According to r²SCAN, ordered Mg0.5Zn0.5HfAl4 [No. 47] has a shear elastic modulus of 58 GPa and a modulus of elasticity of 147 GPa.